Calculated properties

crystal  symmetry  method  density [g/cm³]  cohesive energy [eV/atom]  states at Fermi level [per eV per atom]
Pt3Sn  I4/mmm  PBE  17.38  5.23  1.01